Computed values

We ran DFT-LDA on Cs2IrCl4IBr (I4mm) (remark: doubtful: it includes the strain energy of another functional's geometry) and found that its ΔE_mix vs. I4/mmm Cs₂IrCl₄Br₂ and I4/mmm Cs₂IrCl₄I₂ is 4.823 meV/atom.